DFT results

Mg₂Ge₂SbP₃ (C2) | DFT-HSE06 | theoretical band gap E_g 1.62 eV